DFT results

crystal; case; method; remark; result
free-standing ZrO2 slab (parent phase: tetragonal P42/nmc, orientation: (101), cation layers: 6); indexed on a 3.6 × 3.6 × 5.2 Å cell, with 2 H2O taken up on each face, doped with 1 Sr for Zr and 1 O vacancy per 45 Å² cell, dopants in the second cation layer; r2SCAN+rVV10; "not checked against measurements; includes a lasting rearrangement of the host"; doping reaction energy (reactant: rock-salt SrO, by-product: monoclinic ZrO2) -0.151 eV per Sr
isolated (0001)-oriented La2O3 film with 6 cation layers, taken from the hexagonal P-3m1 structure; indices on the 3.9×3.9×6.1 Å cell, (2×2) cell, no passivation, 2 Sr_La and 1 V_O per 53 Å² supercell, dopants directly beneath the surface cation layer; one-shot HSE06 on r2SCAN+rVV10 orbitals and geometries; not checked against measurements; solution energy (taking up rock-salt SrO and giving off hexagonal La2O3) 0.617 eV per Sr